First-principles data

## MgCuP [Pnma]
r2SCAN with spin–orbit coupling results
remark: The undoped crystal's own electrons and holes change the coefficient by 10 μV/K or more up to 10¹⁸ per cm³ at 300 K, up to 10¹⁹ at 600 K and up to 10²⁰ at 900 K, and the second set's often at heavier doping and lower temperature too. Those values, of which some even have their sign reversed, hang on the gap, and on giving electrons and holes the same relaxation time. r2SCAN usually makes a gap too narrow. HSE06 gives these bands a gap of 0.50 eV
σ/τ at zero doping and T = 300 K: 0.046 ×10¹⁸ per Ω m s
σ/τ at zero doping and T = 600 K: 0.85 ×10¹⁸ per Ω m s
σ/τ at zero doping and T = 900 K: 2.8 ×10¹⁸ per Ω m s

## wurtz-stannite AgCd2GaSe4 [Pmn21], p-type carriers
r2SCAN with spin–orbit coupling results
remark: The undoped crystal's own electrons and holes change the coefficient by 10 μV/K or more up to 10¹⁸ per cm³ at 900 K, and the second set's often at heavier doping and lower temperature too. Those values hang on the gap, and on giving electrons and holes the same relaxation time. r2SCAN usually makes a gap too narrow. HSE06 gives these bands a gap of 1.46 eV
maximum S²σ/τ at 300 K: 5.0 ×10¹⁰ W/(m K² s)
maximum S²σ/τ at 600 K: 14 ×10¹⁰ W/(m K² s)
maximum S²σ/τ at 900 K: 24 ×10¹⁰ W/(m K² s)

## ZrWMoO8 [P3m1]
r2SCAN and r2SCAN+rVV10 results
remark: signs depend on the cell's orientation
bare electronic contribution to r22: 0.07 pm/V
bare electronic contribution to r51: 0.00 pm/V
bare electronic contribution to r13: 0.00 pm/V
bare electronic contribution to r33: -0.22 pm/V

## BaLa2Cr2O7 [I4/mmm]
r2SCAN+U results
√⟨u²⟩ per Cartesian component for Ba at 298 K: 0.068 Å
√⟨u²⟩ per Cartesian component for La at 298 K: 0.066 Å
√⟨u²⟩ per Cartesian component for Cr at 298 K: 0.054 Å
√⟨u²⟩ per Cartesian component for O at 298 K: 0.083 Å

## Li2La2Si3 [Cmcm]
r2SCAN with spin–orbit coupling results
remark: The undoped crystal's own electrons and holes change the coefficient by 10 μV/K or more up to 10²⁰ per cm³ at 300 K, up to 10²¹ at 600 K and up to 10²¹ at 900 K, and the second set's often at heavier doping and lower temperature too. Those values, of which some even have their sign reversed, hang on the overlap, and on giving electrons and holes the same relaxation time. r2SCAN can close a real gap. HSE06 gives these bands no gap
equilibrium electron-hole pair density of the undoped crystal at 300 K: 1.7e+20 per cm³
equilibrium electron-hole pair density of the undoped crystal at 600 K: 2.8e+20 per cm³
equilibrium electron-hole pair density of the undoped crystal at 900 K: 4.3e+20 per cm³

## BaLaCuS3 [Pnma]
r²SCAN results
electronic dielectric constant: 6.64
ε_0 − ε_∞: 9.47
n: 2.58
n_max − n_min: 0.056
sub-gap reflectivity R: 0.194
electronic polarizability volume: 22.2 Å³ per formula unit

## Al2TeS2 [I41md]
r2SCAN+rVV10 results
average on-site force constant of Al: 183 N/m
average on-site force constant of Te: 105 N/m
average on-site force constant of S: 168 N/m

## RbAu(SeO4)2 [C2/m], electrons
r2SCAN with spin–orbit coupling results
maximum S²σ/τ at 300 K: 22 ×10¹⁰ W/(m K² s)
maximum S²σ/τ at 600 K: 31 ×10¹⁰ W/(m K² s)
maximum S²σ/τ at 900 K: 37 ×10¹⁰ W/(m K² s)

## L12 HfAl3 [Pm-3m]
PBEsol with spin–orbit coupling results
median phonon energy weighted by contribution to the resistivity at 77 K: 13 meV

## Zr3N4 [Fd-3m]
r²SCAN results
static k value: 88.2
experimental value: Zr3N4 (amorphous): static permittivity 36 (film, grown by atomic layer deposition)

## Zr2InC MAX phase
r²SCAN results
unscreened plasma energy ħω_pl: 3.8 eV
root-mean-square Fermi velocity: 0.63 ×10⁶ m/s
ω_log: 22 meV
Allen–Dynes root-mean-square phonon frequency ω_2: 32 meV
λ⟨(ħω)²⟩: 180 meV²
phonon energy ħω where cumulative λ(ω) reaches λ/2: 22 meV

## Ca2MgAs2 [Cmc21]
r2SCAN and r2SCAN+rVV10 results
remark: signs depend on the cell's orientation
r23 Pockels coefficient: 1.72 pm/V
r42 Pockels coefficient: 1.09 pm/V
r13 Pockels coefficient: 0.51 pm/V
r51 Pockels coefficient: -0.45 pm/V
r33 Pockels coefficient: 0.32 pm/V

## La2WO6 [P212121]
r²SCAN results
maximum phonon frequency: 819 cm^-1
highest longitudinal-optic mode frequency at the Brillouin zone centre: 819 cm^-1
mean phonon frequency: 326 cm^-1
T_D derived from the average phonon frequency: 626 K
largest gap in the vibrational density of states (VDOS): 69 cm^-1
zero-point energy correction: 60.6 meV atom⁻¹

## BaAg2SnSe3S [P1]
r2SCAN+rVV10 results
maximum phonon frequency: 351 cm^-1
highest longitudinal-optic mode frequency at the Brillouin zone centre: 351 cm^-1
mean phonon frequency: 123 cm^-1
T_D derived from the average phonon frequency: 237 K
largest gap in the vibrational density of states (VDOS): 83 cm^-1
zero-point energy correction: 22.9 meV atom⁻¹

## Sb2S3 [P21/m]
HSE results
electronic dielectric constant: 12.4
n: 3.53
n_max − n_min: 1.437
sub-gap reflectivity R: 0.312
electronic polarizability volume: 23.8 Å³ per formula unit
experimental value: Sb2S3 (amorphous): refractive index 2.943 (at 800 nm, ellipsometry); Sb2S3 (orthorhombic, Pnma): electronic permittivity 7.2 (in the basal plane); Sb2S3 (stibnite, Pnma): size of the birefringence 0.37 (single crystal, at 431 nm, difference of two measured principal indices)

## Li3AlBi2 [Ibam]
r²SCAN results
average on-site force constant of Li: 24 N/m
average on-site force constant of Al: 92 N/m
average on-site force constant of Bi: 80 N/m

## PbS [Pm-3m]
r2SCAN with spin–orbit coupling results
remark: The undoped crystal's own electrons and holes change the coefficient by 10 μV/K or more up to 10²¹ per cm³ at 300 K, up to 10²¹ at 600 K and up to 10²¹ at 900 K, and the second set's often at heavier doping and lower temperature too. Those values hang on the overlap, and on giving electrons and holes the same relaxation time. r2SCAN can close a real gap. HSE06 gives these bands no gap
intrinsic Seebeck coefficient at 300 K with DOS scattering: -12 μV/K
intrinsic Seebeck coefficient at 600 K with DOS scattering: -69 μV/K
intrinsic Seebeck coefficient at 900 K with DOS scattering: -76 μV/K

## Pt2Mo-type VNi2, for T = 600 K
r²SCAN results
remark: metallic, and in good metals electrons carry most of the heat; by r2SCAN, their part is 51 W/(m K) at 300 K; the lattice part leaves out scattering by electrons, so may be too high
lattice thermal conductivity κ_L: 14 W/mK
κ_L (isotopically pure): 15 W/mK
phonon thermal conductivity for a grain size of 100 nm: 12 W/mK
lattice component of thermal diffusivity: 3.9 mm²/s
constant-volume heat capacity: 3.65 MJ/(m³ K)
heat-capacity-weighted anharmonic linewidth (% of frequency): 1.1

## CoSc2O4 [Fd-3m], for T = 600 K
r2SCAN+U results
phonon frequency below which 50% of the heat is carried: 73 cm^-1
phonon frequency below which 90% of the heat is carried: 215 cm^-1

## La2SnO5 [Pnma]
r²SCAN results
electronic dielectric constant: 4.13
ε_0 − ε_∞: 16.2
n: 2.03
n_max − n_min: 0.030
sub-gap reflectivity R: 0.116
electronic polarizability volume: 15.1 Å³ per formula unit

## 4H-SnS2 [P63mc]
r2SCAN with spin–orbit coupling results
undoped a-axis Seebeck coefficient at 900 K: -730 μV/K
thermopower S (undoped, c direction, 900 K): -62 μV/K

## ordered Cd0.8Zn0.2S [R3m]
r²SCAN results
remark: signs depend on the cell's orientation
optical-phonon contribution to the Pockels tensor element r33: -1.08 pm/V
optical-phonon contribution to the Pockels tensor element r22: 0.97 pm/V
optical-phonon contribution to the Pockels tensor element r51: 0.68 pm/V
optical-phonon contribution to the Pockels tensor element r13: 0.48 pm/V

## Gd2OS2 [P21/c], for T = 600 K
r²SCAN results
median MFP of heat-carrying phonons: 20 nm
thermal-conductivity-weighted median phonon group velocity: 2.3 km/s
median relaxation time τ of the heat carriers: 7.4 ps

## HfGe2O6 [C2/c]
r²SCAN results
percentage lattice strain Δa/a at 1% volume dilatation: 0.38
Δb/b (%) per 1% ΔV/V: 0.26
linear strain along c (%) per 1% increase in volume: 0.35

## Ba4Ru3O10 [Cmce]
PBEsol+U results
wavenumber of the highest-lying longitudinal polar phonon: 745 cm^-1

## LaAuIn [P-62m]
r²SCAN results
unscreened plasma energy ħω_pl: 2.8 eV
root-mean-square Fermi velocity: 0.42 ×10⁶ m/s
ω_log: 8.8 meV
Allen–Dynes root-mean-square phonon frequency ω_2: 10 meV
λ⟨(ħω)²⟩: 28 meV²
phonon energy ħω where cumulative λ(ω) reaches λ/2: 9.2 meV

## Cs2UO4 [I4/mmm], p-type carriers
r2SCAN with spin–orbit coupling results
maximum S²σ/τ at 300 K: 4.8 ×10¹⁰ W/(m K² s)
maximum S²σ/τ at 600 K: 16 ×10¹⁰ W/(m K² s)
maximum S²σ/τ at 900 K: 30 ×10¹⁰ W/(m K² s)

## BaNd2NiO5 [Immm]
r2SCAN+U results
Ba-projected mean phonon frequency: 82 cm^-1
Nd-projected mean phonon frequency: 154 cm^-1
Ni-projected mean phonon frequency: 215 cm^-1
O-projected mean phonon frequency: 356 cm^-1

## AuCr2Se4 [Fd-3m]
r²SCAN results
remark: without LO-TO splitting
highest Γ-point phonon frequency: 269 cm^-1

## Pb2CdO2Cl2 [C2/m]
HSE results
electronic dielectric constant: 4.34
n: 2.08
n_max − n_min: 0.093
sub-gap reflectivity R: 0.123
electronic polarizability volume: 18.8 Å³ per formula unit

## herderite (CaBe(PO4)F), for T = 600 K
r²SCAN results
phonon frequency below which 50% of the heat is carried: 83 cm^-1
phonon frequency below which 90% of the heat is carried: 481 cm^-1

## CdZnSeS [P3m1], holes
r2SCAN with spin–orbit coupling results
remark: The undoped crystal's own electrons and holes change the coefficient by 10 μV/K or more up to 10¹⁸ per cm³ at 900 K, and the second set's often at heavier doping and lower temperature too. Those values hang on the gap, and on giving electrons and holes the same relaxation time. r2SCAN usually makes a gap too narrow. HSE06 gives these bands a gap of 1.53 eV
thermopower at 600 K for a doping level of 1e+18 cm⁻³: 575 μV/K
thermopower at 600 K for a doping level of 1e+19 cm⁻³: 380 μV/K
thermopower at 600 K for a doping level of 1e+20 cm⁻³: 205 μV/K
thermopower at 600 K for a doping level of 1e+21 cm⁻³: 92 μV/K